the homogeneous gas reaction In(CH3)3 + Cl → In(CH2)(CH3)2 + HCl (abstraction by Cl) was studied in transition-state theory with Eckart tunneling on ωB97M-V//ωB97X-D3(BJ) (remark: overstated, as the saddle lies below the reactants; the pair may be trapped as a complex), where its common logarithm of the high-pressure limiting rate coefficient in cm³ molecule⁻¹ s⁻¹ at 100 °C equals -9.4, its common logarithm of the high-pressure limiting rate coefficient in cm³ molecule⁻¹ s⁻¹ at 200 °C equals -9.6, its common logarithm of the high-pressure limiting rate coefficient in cm³ molecule⁻¹ s⁻¹ at 300 °C equals -9.8 and its common logarithm of the high-pressure limiting rate coefficient in cm³ molecule⁻¹ s⁻¹ at 400 °C equals -10.0.
Within rev-vdW-DF2, MoO2Cl2(ads) → MoOCl2(ads) + O(ads) on Mo(321) at an O precoverage of 10.8 nm⁻² (A = 1.11 nm²) (remark: the barrier may be far too high, as the path may not begin at the reactant's lowest pose; the saddle has no imaginary mode on a rigid slab; the layer rearranges into a higher form than its reference, and a lower one may exist; an earlier saddle may be higher) is found to have a Mo-O bond length in the transition state (breaking bond) of 3.22 angstrom, a total net Bader charge of the adsorbed species in the TS geometry of -2.19 e and a change in forward activation energy on including zero-point energy of -0.01 eV.